Calculated properties

Co3Ti2Sc (space group P4/mmm) was studied in r²SCAN+rVV10 (remark: doubtful: it includes the strain energy of another functional's geometry), where its E_f equals -0.42 eV/atom.
RuOsTe2Se2 (space group C2) was studied in vdW-DF-cx (remark: doubtful: it includes the strain energy of another functional's geometry), where its E_f equals -0.07 eV/atom.
Rh5NiAl6 (space group Immm) was studied in HSE, where its E_f equals -1.22 eV/atom.
AgSc3CdMg (space group I4/mmm) was studied in OFR2, where its E_f equals -0.22 eV/atom.
Sn3RuY (space group I4mm) was studied in mBEEF, where its E_f equals -0.40 eV/atom.
Cs2SrSn2S4 (space group C2/m) was studied in PET-OMAD-S (machine-learned potential), where its E_f equals -1.14 eV/atom.
Within r²SCAN, NiCa2O4 (space group Fd-3m) is found to have an E_f of -1.98 eV/atom.
Within LDA, AgCuPd2Br12 (space group C2/m) is found to have an E_f of -0.61 eV/atom.